When a nearest-neighbor C_O–Cu_i pair in alpha-aluminum oxide (charge +1, spin 1, about C1 symmetry, nucleus: O with 4 Al at 1.85 to 2.15 Å and 1 Cu at 1.98 Å, 2.88 Å from the atom with the most spin) is calculated with r2SCAN on HSE06 geometries (remark: in a test radical the isotropic part was over 25% off the all-electron value), the isotropic ¹⁷O hyperfine coupling a is -20.3 MHz and the axial ¹⁷O hyperfine coupling b (A∥ = a + 2b) is -6.80 MHz.
We ran PBEsol on HSE06 geometries on a nearest-neighbor La_Hf–Vac_O pair in o-hafnia [No. 29] (charge 0, spin 1/2, on the O site with 3 Hf at a mean 2.10 Å, about C1 symmetry, nucleus: O with 4 Hf at 2.09 to 2.32 Å, 2.2 Å from the atom with the most spin) (remark: the electron may be partly the host's own) and found that its isotropic ¹⁷O hyperfine coupling a is -15.4 MHz, its axial ¹⁷O hyperfine coupling b (A∥ = a + 2b) is -5.05 MHz, its quadrupole coupling eQVzz/h of ¹⁷O is -0.89 MHz and its net spin on the atom (in its Voronoi cell) is 0.081 electrons.